First-principles data

| Formula | System | Functional | Remark | O 1s binding energy (referenced to the vacuum level of the adsorbate-free surface, calibrated to one measured line) [eV] | O 1s BE shift from the substrate signal [eV] |
|---|---|---|---|---|---|
| (101) surface of α-cristobalite SiO2 with a single-silanol density of 4.9 nm⁻² | O atom (in C6H19HfInN3O2; bonded to Hf and In; accepting an H bond from O) of the adsorbed product of the step In-O-H* + Hf(NMe2)4 → In-O-Hf(NMe2)3* + HNMe2 (earlier: InMe3 binds at O-H and loses Me as CH4, then H2O replaces the grafted group's Me with OH, releasing CH4 (twice)), θ = 0.61 nm⁻² | PBEsol ΔSCF on r2SCAN+rVV10 geometries | its lab check passed, but had no case like this; the product may have lower forms | 536.16 | -1.78 |